DFT results

H at the Σ7 (321)[-111] symmetric tilt grain boundary in fcc Ir (interstitial, 3.62 solute atoms per nm²) was studied in LAK + Landauer transport (remark: the same calculation in r2SCAN missed its lab check on pure metals' clean boundaries; may not be converged), where its solute-induced increase in specific grain boundary resistance equals -0.069 fΩ m², its specific resistance equals 0.747 fΩ m², its mean electron reflectance equals 59.6 % and its Landauer G/A equals 0.7975 ×10¹⁵ S/m².